Calculated properties

formula & system & theory & minimum interatomic distance between H of the adsorbed molecule and Pt of the substrate surface [Å] & Bader charge of the adsorbate [e] \\
\hline
clean Pt(111) surface & H2O adsorbed on a full inhibitor layer of bis(dimethylamino)dimethylsilane (bound by SiMe2(NMe2)2 → SiC6H17N2* + ½ H2; 1.2 per nm²), 1.67 nm² cell & r2SCAN+rVV10 & 2.60 & -0.05 \\